compound; space group; system; functional; remark; net magnetic moment μ [Bohr magnetons per atom]
orthorhombic CaMnO3; -; -; PBE; not the ground state; 0.60
MnPdTe2; P-3m1, no. 164; (10-10)-oriented surface, 14.3 Å film; LDA; -; 0.86
NiPt; R-3m; (10-10) surface, 4.6 Å film; PBEsol; -; 0.56
Na4MnNiCl8; P2/m, no. 10; -; r2SCAN; -; 0.50
CuCrS2; R3m, no. 160; (11-20)-oriented surface, 5.3 Å film; LDA+U; -; 0.75
Fe2Co; Fmmm, no. 69; -; LDA; -; 2.34
W2MoCrN4; Cm, no. 8; (010)-oriented surface, 4.2 Å film; PBE; -; 0.11
D03 Fe3Ga; Fm-3m, no. 225; (110)-oriented surface, 6.0 Å film; PBEsol; -; 1.74
L12 Ni3Al; -; (111)-oriented surface, 4.1 Å film; r2SCAN; -; 0.33
CoCrCl6; -; two-dimensional (2D) nanosheet; LDA; -; 0.38
CoPd2Ni3; Amm2, no. 38; (010)-oriented surface, 5.6 Å film; WC; -; 0.80
ThCr2Si2-type SrCo2P2; -; -; PBEsol; -; 0.14